Formula, System, Functional, Remark, ¹⁷O quadrupole coupling constant (C_Q) [MHz], Asymmetry ηQ of the quadrupole coupling tensor
low-density a-InGaZnO4 model with ρ = 4.75 g·cm⁻³, "O atom (bonded to 2 Ga and 1 Zn; 3.07 Å from the defect) at interstitial H (charge -1; as a hydroxyl; nearest metals Ga at 2.4 Å, Ga at 2.5 Å, Zn at 2.5 Å, Zn at 3.2 Å and In at 3.4 Å)", r²SCAN, "such values missed their lab check; a learned potential made the glass; metals trap two of the electrons, and in HSE06 such forms are almost never as stable as charge +1; includes a lasting rearrangement of the glass", 5.21, 0.53